Within r2SCAN+rVV10, the etch step (*CH2)(*O)2SiF + HCl(g) → (*CH2)(*O)SiClF + *OH (HCl breaking the Si-O back bond; CH2 in place of one of the site's O neighbours) on α-cristobalite SiO2(101) surface with 4.9 single silanols/nm² (cell area 1.63 nm²) (remark: this method missed its lab check on barriers) is found to have a reaction barrier measured from the adsorbed initial state of 1.49 eV, a transition-state energy minus the sum of the isolated reactant energies of 1.13 eV and a reverse barrier of 0.36 eV.